HCOOH* dissociation into HCO* and OH* on O-precovered Ru(0001) (5.9 O/nm²), 1.02 nm² surface supercell by harmonic transition-state theory on optB88-vdW//rev-vdW-DF2 (remark: the same calculation in rev-vdW-DF2 missed its lab check on clean surfaces' barriers; the barrier may be too high, as the path starts above the reactants' lowest state) -> lg(k_fwd/s⁻¹) at 200 °C 3.5, lg(k_fwd/s⁻¹) at 300 °C 5.0, lg(k_fwd/s⁻¹) at 400 °C 6.1, base-10 logarithm of the per-site reverse rate constant in s⁻¹ at 300 °C and unit coverages 6.5
otherwise clean GaN(10-10), reaction N2H4(g) + CH3* → N2H3* + CH4(g) (exchange with a surface group; the molecule's H atom bonds to the surface group's C atom, and the rest of the molecule stays on the surface) at a surface Ga atom, a neighbouring N bears H, 1.32 nm² cell by r2SCAN+rVV10 -> d(H–C) at the TS (bond formed) 1.23 angstrom, TS bond length of the N–H bond that is cleaved 1.65 angstrom, TS bond length of the Ga–C bond that is cleaved 2.24 angstrom, lower bound on the imaginary frequency of the transition state 435 cm^-1
gaseous TaF5(SMe2), name: (dimethyl sulfide)pentafluorotantalum by binary-encounter-Bethe (BEB) theory on G0W0 levels//ωB97X-D3(BJ) (remark: not checked against measurements) -> σ_ion (total, electron impact, 12 eV) 0.128 Å², σ_ion (total, electron impact, 15 eV) 0.749 Å², σ_ion (total, electron impact, 20 eV) 4.12 Å², σ_ion (total, electron impact, 30 eV) 10.1 Å², σ_ion (total, electron impact, 50 eV) 15.9 Å², σ_ion (total, electron impact, 70 eV) 18.0 Å²
aqueous-phase reaction of OH⁻ with Ge(GeH3)(OH)F-GeH3 (Ge cluster model) that breaks the Ge-Ge bond, extra explicit waters: 3, etchant: 1 M, mechanism: associative by B3LYP-D4/C-PCM (remark: this method missed its lab check; ωB97M-V's barriers for Ge and SiGe are far above those from measured etch rates) -> free energy rise between the two structures that determine the ωB97M-V barrier (25 °C) 77.3 kJ/mol